At the r2SCAN+rVV10 level, Cu(111) in contact with SrO-terminated SrTiO3(001) shows an interface spacing of 2.69 angstrom.
At the r2SCAN+rVV10 level, RuAl(110) in contact with AlN(11−20) shows an interface spacing of 1.98 angstrom.
At the r2SCAN+rVV10 level, Ir(001) in contact with rutile-structured GeO2(101) shows an interface spacing of 1.67 angstrom.
At the r2SCAN+rVV10 level, Zn(0001) in contact with Zr-terminated SrZrO3(101) shows an interface spacing of 2.55 angstrom.
At the r2SCAN+rVV10 level, Pt(111) in contact with W-terminated WC(0001) shows an interface spacing of 2.08 angstrom.
According to r2SCAN+rVV10, Rh(111) on Ti-ended Ti2SC(0001) (211 MAX structure) has an interface spacing of 2.18 angstrom.
According to r2SCAN+rVV10, Ta(110) on Hf-ended SrHfO3(101) (orthorhombic perovskite structure) has an interface spacing of 2.24 angstrom.
According to r2SCAN+rVV10, Au(111) in contact with AlN(11−20) has an interface spacing of 2.17 angstrom.
At the r2SCAN+rVV10 level, CoAl(110) in contact with BaF2(110) shows an interface spacing of 2.20 angstrom.
At the r2SCAN+rVV10 level, Zn(0001) on KTaO3(110) (cubic perovskite structure) shows an interface spacing of 2.40 angstrom.
At the r2SCAN+rVV10 level, Zn(0001) on HfSiO4(101) (zircon structure) shows an interface spacing of 2.41 angstrom.
According to r2SCAN+rVV10, Cr(110) on CaWO4(112) (scheelite structure) has an interface spacing of 1.29 angstrom.
At the r2SCAN+rVV10 level, Rh(001) in contact with tetragonal zirconia-structured HfO2(001) shows an interface spacing of 1.71 angstrom.
According to r2SCAN+rVV10, Ni(001) on SiO2(111) (α-cristobalite structure) has an interface spacing of 1.69 angstrom.
At the r2SCAN+rVV10 level, Al(001) in contact with Nb2C(01−11) shows an interface spacing of 1.94 angstrom.
According to r2SCAN+rVV10, Ta(110) in contact with LiNbO3(11−20) has an interface spacing of 1.06 angstrom.
According to r2SCAN+rVV10, Au(111) on SrHfO3(001) (orthorhombic perovskite structure) has an interface spacing of 2.22 angstrom.
According to r2SCAN+rVV10, Sb(0001) on HfO2(110) (polar orthorhombic hafnia structure) has an interface spacing of 2.61 angstrom.
According to r2SCAN+rVV10, Ag(001) in contact with Nb2O5(111) has an interface spacing of 1.97 angstrom.
According to r2SCAN+rVV10, Cu(001) in contact with CeO2(111) has an interface spacing of 1.66 angstrom.
According to r2SCAN+rVV10, V(110) in contact with La2O3(0001) has an interface spacing of 1.17 angstrom.
At the r2SCAN+rVV10 level, Bi(0001) in contact with Sc2Si2O7(111) shows an interface spacing of 2.66 angstrom.
At the r2SCAN+rVV10 level, Rh(111) on N-ended TaN(10−12) (tungsten carbide structure) shows an interface spacing of 1.67 angstrom.
At the r2SCAN+rVV10 level, Ca(001) on LaOBr(001) (matlockite structure) shows an interface spacing of 2.90 angstrom.
According to r2SCAN+rVV10, Al(111) on LaScO3(100) (orthorhombic perovskite structure) has an interface spacing of 2.10 angstrom.
At the r2SCAN+rVV10 level, Fe(110) in contact with rock salt-structured TaN(110) shows an interface spacing of 1.85 angstrom.
At the r2SCAN+rVV10 level, Co(0001) on LaInO3(010) (orthorhombic perovskite structure) (remark: the interface didn't stay intact) shows an interface spacing of 1.45 angstrom.
According to r2SCAN+rVV10, Au(111) in contact with LaPO4(010) has an interface spacing of 2.31 angstrom.
At the r2SCAN+rVV10 level, Cu3Au(111) on HfO2(001) (baddeleyite structure) shows an interface spacing of 1.95 angstrom.
At the r2SCAN+rVV10 level, V(110) on Mo2N(001) (anti-anatase structure) shows an interface spacing of 1.85 angstrom.
According to r2SCAN+rVV10, W(110) in contact with NaTaO3(120) has an interface spacing of 1.37 angstrom.
At the r2SCAN+rVV10 level, Bi(0001) on Ta3N5(011) (pseudobrookite structure) shows an interface spacing of 1.67 angstrom.